When the (10-10) surface of Lu3CuSiSe7 (space group P63, No. 173) is calculated with r2SCAN, the ionization potential is 5.62 eV.
When the (010) surface of ordered Cd0.5Zn0.5SnN2 (space group Pmn21, No. 31) is calculated with r2SCAN+rVV10, the ionization potential is 5.22 eV.
We ran r2SCAN+rVV10 on the (010) surface of Ga2P2HF (space group Pmn21, No. 31) and found that its ionization potential is 6.51 eV.
We ran r2SCAN+rVV10 on the (0001) surface of GeSbTe2I (space group R-3m, No. 166) and found that its ionization potential is 5.29 eV.
We ran r2SCAN+U+rVV10 on the (10-11) surface of Cr(HF2)3 (space group R-3) and found that its ionization potential is 7.78 eV.
We ran r2SCAN+rVV10 on the (0001) surface of thallous telluride (space group P-3m1, No. 164) and found that its ionization potential is 3.37 eV.
When the (001) surface of CuGaCOCl4 (space group P-1, No. 2) is calculated with r2SCAN+rVV10, the ionization potential is 6.79 eV.
When the (001) surface of Ca2BeZn3P4 (space group P21/m, No. 11) is calculated with r2SCAN, the ionization potential is 4.69 eV.
We ran r2SCAN on the (100) surface of ordered K2PdGe0.5Si4.5S12 (space group P4/n, No. 85) and found that its ionization potential is 5.08 eV.
When the (100) surface of Tl4MoO5 (space group P213, No. 198) is calculated with r2SCAN, the ionization potential is 5.50 eV.
We ran r2SCAN on the (110) surface of Y2ThSiON4 (space group Cmc21) and found that its ionization potential is 4.40 eV.
When the (001) surface of CsBaCaH3S (space group P4/nmm, No. 129) is calculated with r2SCAN, the ionization potential is 3.41 eV.
We ran r2SCAN on the (010) surface of zinc silicon diphosphide (space group Pna21, No. 33) and found that its ionization potential is 5.72 eV.
We ran r2SCAN+D4 on the (0001) surface of molybdenum(IV) telluride (space group P-62c, No. 190) and found that its ionization potential is 5.04 eV. Experimentally, MoTe2 (P63/mmc) has an ionisation energy of 4.9 eV ((0001) face, photoemission).
We ran r2SCAN+rVV10 on the (0001) surface of ordered Na0.5Li0.5NbTe2 (space group P-3m1, No. 164) and found that its ionization potential is 2.52 eV.
When the (100) surface of ordered In0.5Al0.5F2 (space group C2/c, No. 15) is calculated with r2SCAN, the ionization potential is 5.06 eV.
We ran r2SCAN+rVV10 on the (100) surface of palladium disulfide (space group P21/c, No. 14) and found that its ionization potential is 5.44 eV.
When the (0001) surface of baria (space group P63/mmc, No. 194) is calculated with r2SCAN, the ionization potential is 3.14 eV. In the lab, BaO (Fm-3m) shows an ionisation energy of 5 eV (photoemission threshold).
When the (100) surface of cadmium metatitanate (space group Pnma, No. 62) is calculated with r2SCAN, the ionization potential is 6.68 eV.
When the (110) surface of NaAlTe2 (space group I4/mcm, No. 140) is calculated with r2SCAN+rVV10, the ionization potential is 4.11 eV.
When the (10-1) surface of CeTe2O6 (space group P21/c) is calculated with r2SCAN, the ionization potential is 6.03 eV.
When the (0001) surface of ScGeS3 (space group R-3) is calculated with r2SCAN, the ionization potential is 6.58 eV.
When the (100) surface of Zr2TiN4 (space group Pnma, No. 62) is calculated with r2SCAN, the ionization potential is 4.90 eV.
We ran r2SCAN on the (010) surface of InAl2BO6 (space group Pnma, No. 62) and found that its ionization potential is 7.18 eV.
When the (010) surface of barium orthoplumbate (space group Cmce, No. 64) is calculated with r2SCAN, the ionization potential is 4.00 eV.
When the (112) surface of magnesium titanium trioxide (space group P21/c, No. 14) is calculated with r2SCAN, the ionization potential is 7.23 eV.
We ran r2SCAN+rVV10 on the (113) surface of BaAu2Te2 (space group Fmmm, No. 69) and found that its ionization potential is 4.84 eV.
We ran r2SCAN+U on the (001) surface of CuNiO2 (space group I41/amd) and found that its ionization potential is 5.49 eV.
When the (10-10) surface of ZnSc2Ga2O7 (space group P63mc) is calculated with r2SCAN, the ionization potential is 6.01 eV.
When the (101) surface of K3PtO4 (space group P4/mmm) is calculated with r2SCAN, the ionization potential is 3.21 eV.
When the (110) surface of Be11PtSe12 (space group Fdd2, No. 43) is calculated with r2SCAN, the ionization potential is 5.60 eV.
We ran r2SCAN+U+rVV10 on the (010) surface of Tl2W2O7 (space group P21/c) and found that its ionization potential is 5.91 eV.